With HSE06 on r2SCAN geometries, we obtain for an In atom (bonded to 4 O and 1 H; to 5 O without the defect; 2.10 Å from the defect) at an O vacancy holding one H (charge +1; as H on metal; the missing O was bonded to 3 In; nearest metals In at 2.1 Å, In at 2.2 Å, In at 2.9 Å, In at 3.5 Å and Zn at 3.6 Å) in amorphous In-Zn mixed oxide with a molar In-to-Zn ratio of 1:5 (remark: such values missed their lab check, which had only other elements; a learned potential made the glass) a C_Q(¹¹⁵In) of -450 MHz. With LAK on r2SCAN geometries, we obtain for an In atom (with a share of the trapped electrons; neighbours O at 2.20, 2.27 and 2.35 Å; nearest metal Zn at 2.88 Å; 3.05 Å from the defect) at interstitial H (charge -1; as a hydroxyl; nearest metals Ga at 2.4 Å, Zn at 2.5 Å, In at 3.1 Å, Ga at 3.4 Å and Zn at 3.7 Å) in amorphous indium gallium zinc oxide with an atomic ratio of In:Ga:Zn = 1:3:2 (remark: such values missed their lab check, which had only other elements; a learned potential made the glass; it may ionize in a larger cell; metals trap two of the electrons, and in HSE06 such forms are almost never as stable as charge +1) a C_Q(¹¹⁵In) of 313 MHz and an asymmetry parameter η of the electric field gradient tensor of 0.56. With r²SCAN, we obtain for an In atom (bonded to 5 O; 3.63 Å from the defect) at interstitial H (charge +1; as a hydroxyl; nearest metals Zn at 2.5 Å, Zn at 2.7 Å, Ga at 2.8 Å, In at 2.8 Å and In at 2.9 Å) in amorphous indium gallium zinc oxide with an atomic ratio of In:Ga:Zn = 2:2:1 (remark: such values missed their lab check, which had only other elements; a learned potential made the glass) a C_Q(¹¹⁵In) of 113 MHz and an asymmetry parameter η of the electric field gradient tensor of 0.71. With r²SCAN, we obtain for an In atom (bonded to 5 O; 3.82 Å from the defect) at an O vacancy (charge +2; the missing O was bonded to 1 In and 2 Zn; nearest metals Zn at 2.2 Å, In at 2.6 Å, Zn at 2.9 Å, Zn at 3.2 Å and In at 3.2 Å) in amorphous indium gallium zinc oxide with an atomic ratio of In:Ga:Zn = 3:1:2 (remark: such values missed their lab check, which had only other elements; a learned potential made the glass) a C_Q(¹¹⁵In) of -172 MHz and an asymmetry parameter η of the electric field gradient tensor of 0.49. With LAK on r2SCAN geometries, we obtain for an In atom (bonded to 6 O at 2.10 to 2.57 Å) in amorphous In-Zn mixed oxide with a molar In-to-Zn ratio of 1:3 (quenched structure 1, no defects) (remark: such values missed their lab check, which had only other elements; a learned potential made the glass) a C_Q(¹¹⁵In) of 245 MHz. Calculations on an In atom (bonded to 5 O; to 6 O without the defect; 3.16 Å from the defect) at interstitial H (charge +1; as a hydroxyl; nearest metals Ga at 2.4 Å, Zn at 2.5 Å, In at 2.9 Å, Zn at 2.9 Å and Zn at 3.0 Å) in a-InGaZnO₄ (low density, 5.24 g/cc) with HSE06 on r2SCAN geometries (remark: such values missed their lab check, which had only other elements; a learned potential made the glass; includes a lasting rearrangement of the glass) yield a C_Q(¹¹⁵In) of 158 MHz. Calculations on an In atom (bonded to 6 O; 3.64 Å from the defect) at interstitial H (charge +1; as a hydroxyl; nearest metals Ga at 2.4 Å, In at 2.6 Å, In at 2.9 Å, In at 3.1 Å and In at 3.3 Å) in amorphous In-Ga-Zn oxide (In:Ga:Zn = 10:1:1) with HSE06 on r2SCAN geometries (remark: such values missed their lab check, which had only other elements; a learned potential made the glass; includes a lasting rearrangement of the glass) yield a C_Q(¹¹⁵In) of 185 MHz. Calculations on an In atom (bonded to 5 O; 3.88 Å from the defect) at interstitial H (charge -1; as H on metal; nearest metals Ga at 1.6 Å, Ga at 2.0 Å, Ga at 2.4 Å, In at 3.1 Å and Ga at 3.2 Å) in amorphous In-Ga mixed oxide with a molar In-to-Ga ratio of 1:5 with r²SCAN (remark: such values missed their lab check, which had only other elements; a learned potential made the glass; usually not the lowest form at this charge) yield a C_Q(¹¹⁵In) of 168 MHz and an asymmetry parameter η of the electric field gradient tensor of 0.62. Calculations on an In atom (bonded to 6 O; 3.35 Å from the defect) at interstitial H (charge -1; as H on metal; nearest metals In at 1.8 Å, Ga at 2.1 Å, In at 2.3 Å, Ga at 3.3 Å and In at 3.4 Å) in amorphous In-Ga oxide (In:Ga = 1:1) with HSE06 on r2SCAN geometries (remark: such values missed their lab check, which had only other elements; a learned potential made the glass; usually not the lowest form at this charge) yield a C_Q(¹¹⁵In) of -287 MHz. Calculations on an In atom (bonded to 5 O; 3.53 Å from the defect) at an O vacancy (charge +2; the missing O was bonded to 2 In and 1 Zn; nearest metals In at 2.2 Å, Zn at 2.4 Å, In at 2.4 Å, In at 3.1 Å and Zn at 3.2 Å) in amorphous In-Ga-Zn oxide (In:Ga:Zn = 2:1:1) with LAK on r2SCAN geometries (remark: such values missed their lab check, which had only other elements; a learned potential made the glass; the sign means little, as η is near 1) yield a C_Q(¹¹⁵In) of -305 MHz. With HSE06 on r2SCAN geometries, we obtain for an In atom (bonded to 5 O at 2.06 to 2.24 Å) in amorphous indium gallium zinc oxide with an atomic ratio of In:Ga:Zn = 4:2:3 (quenched structure 2, no defects) (remark: such values missed their lab check, which had only other elements; a learned potential made the glass) a C_Q(¹¹⁵In) of 253 MHz. Calculations on an In atom (bonded to 6 O; to 5 O without the defect; 3.53 Å from the defect) at an O vacancy holding two H (charge 0; as two H on metals; the missing O was bonded to 4 In; nearest metals In at 2.1 Å, In at 2.1 Å, In at 2.3 Å, In at 2.5 Å and In at 3.5 Å) in amorphous In-Zn mixed oxide with a molar In-to-Zn ratio of 1:1 with LAK on r2SCAN geometries (remark: such values missed their lab check, which had only other elements; a learned potential made the glass; includes a lasting rearrangement of the glass; the sign means little, as η is near 1) yield a C_Q(¹¹⁵In) of -181 MHz. With r²SCAN, we obtain for an In atom (bonded to 6 O; 3.96 Å from the defect) at an O vacancy holding one H (charge +1; as H on metal; the missing O was bonded to 2 In and 1 Ga; nearest metals Ga at 1.9 Å, In at 2.0 Å, In at 2.1 Å, Ga at 3.4 Å and In at 3.6 Å) in amorphous In-Ga mixed oxide with a molar In-to-Ga ratio of 2:1 (remark: such values missed their lab check, which had only other elements; a learned potential made the glass) a C_Q(¹¹⁵In) of -237 MHz and an asymmetry parameter η of the electric field gradient tensor of 0.69. With HSE06 on r2SCAN geometries, we obtain for an In atom (bonded to 6 O; 3.35 Å from the defect) at an O vacancy holding one H (charge +1; as H on metal; the missing O was bonded to 3 In; nearest metals In at 1.6 Å, In at 2.2 Å, In at 2.4 Å, In at 3.1 Å and In at 3.8 Å) in amorphous In2O3 (remark: such values missed their lab check, which had only other elements; a learned potential made the glass; includes a lasting rearrangement of the glass) a C_Q(¹¹⁵In) of 245 MHz. Calculations on an In atom (with a share of the trapped electrons; neighbours O at 2.13, 2.14, 2.18 and 2.49 Å; nearest metal In at 2.82 Å; 5.17 Å from the defect) at interstitial H (charge -1; as a hydroxyl; nearest metals In at 2.4 Å, Zn at 2.5 Å, In at 2.5 Å, In at 2.8 Å and In at 2.9 Å) in amorphous indium gallium zinc oxide with an atomic ratio of In:Ga:Zn = 4:1:1 with LAK on r2SCAN geometries (remark: such values missed their lab check, which had only other elements; a learned potential made the glass; metals trap two of the electrons, and in HSE06 such forms are almost never as stable as charge +1; includes a lasting rearrangement of the glass; the sign means little, as η is near 1) yield a C_Q(¹¹⁵In) of -221 MHz and an asymmetry parameter η of the electric field gradient tensor of 0.89. Calculations on an In atom (bonded to 6 O; to 5 O without the defect; 3.67 Å from the defect) at interstitial H (charge -1; as H on metal; nearest metals In at 1.8 Å, In at 2.1 Å, In at 3.1 Å, In at 3.5 Å and In at 3.7 Å) in amorphous In-Ga mixed oxide with a molar In-to-Ga ratio of 3:1 with r²SCAN (remark: such values missed their lab check, which had only other elements; a learned potential made the glass; usually not the lowest form at this charge) yield a C_Q(¹¹⁵In) of 125 MHz and an asymmetry parameter η of the electric field gradient tensor of 0.49. Calculations on an In atom (bonded to 5 O; 2.12 Å from the defect) at an O vacancy (charge +2; the missing O was bonded to 1 In and 3 Zn; nearest metals In at 2.1 Å, Zn at 2.3 Å, Zn at 2.5 Å, Zn at 2.8 Å and Ga at 3.4 Å) in amorphous indium gallium zinc oxide with an atomic ratio of In:Ga:Zn = 1:1:2 with r²SCAN (remark: such values missed their lab check, which had only other elements; a learned potential made the glass) yield a C_Q(¹¹⁵In) of 285 MHz and an asymmetry parameter η of the electric field gradient tensor of 0.76. With r²SCAN, we obtain for an In atom (bonded to 5 O; 2.94 Å from the defect) at interstitial H (charge +1; as a hydroxyl; nearest metals Ga at 2.5 Å, Ga at 2.6 Å, In at 2.7 Å, Ga at 2.7 Å and In at 2.9 Å) in amorphous In-Ga oxide (In:Ga = 1:2) (remark: such values missed their lab check, which had only other elements; a learned potential made the glass; includes a lasting rearrangement of the glass) a C_Q(¹¹⁵In) of -153 MHz and an asymmetry parameter η of the electric field gradient tensor of 0.33. With LAK on r2SCAN geometries, we obtain for an In atom (bonded to 6 O; 2.79 Å from the defect) at interstitial H (charge +1; as a hydroxyl; nearest metals Zn at 2.5 Å, In at 2.6 Å, Ga at 2.7 Å, In at 2.8 Å and Zn at 2.9 Å) in amorphous indium gallium zinc oxide with an atomic ratio of In:Ga:Zn = 1:1:4 (remark: such values missed their lab check, which had only other elements; a learned potential made the glass; the sign means little, as η is near 1) a C_Q(¹¹⁵In) of 158 MHz. Calculations on an In atom (bonded to 5 O; 3.42 Å from the defect) at an O vacancy (charge 0; the missing O was bonded to 1 In and 2 Ga; nearest metals In at 1.6 Å, Ga at 1.7 Å, Ga at 2.9 Å, In at 3.1 Å and Zn at 3.4 Å) in amorphous indium gallium zinc oxide with an atomic ratio of In:Ga:Zn = 1:2:1 with LAK on r2SCAN geometries (remark: such values missed their lab check, which had only other elements; a learned potential made the glass; includes a lasting rearrangement of the glass) yield a C_Q(¹¹⁵In) of 197 MHz. Calculations on an In atom (bonded to 5 O; 3.01 Å from the defect) at interstitial H (charge -1; as a hydroxyl; nearest metals Ga at 2.4 Å, In at 2.4 Å, In at 2.7 Å, Ga at 2.9 Å and In at 2.9 Å) in amorphous indium gallium zinc oxide with an atomic ratio of In:Ga:Zn = 5:1:3 with LAK on r2SCAN geometries (remark: such values missed their lab check, which had only other elements; a learned potential made the glass; the structure isn't a minimum in HSE06; metals trap two of the electrons, and in HSE06 such forms are almost never as stable as charge +1; includes a lasting rearrangement of the glass) yield a C_Q(¹¹⁵In) of 151 MHz. Calculations on an In atom (bonded to 6 O; 3.41 Å from the defect) at interstitial H (charge +1; as a hydroxyl; nearest metals In at 2.6 Å, In at 2.7 Å, Zn at 2.7 Å, Zn at 2.8 Å and Zn at 3.0 Å) in amorphous indium gallium zinc oxide with an atomic ratio of In:Ga:Zn = 2:1:2 with LAK on r2SCAN geometries (remark: such values missed their lab check, which had only other elements; a learned potential made the glass) yield a C_Q(¹¹⁵In) of 157 MHz.